formula  symmetry  case  method  average isomer shift relative to Ir metal [mm/s]
Ir₆NbZn₅  No. 65  193Ir Mössbauer spectrum  r2SCAN meta-GGA  -0.73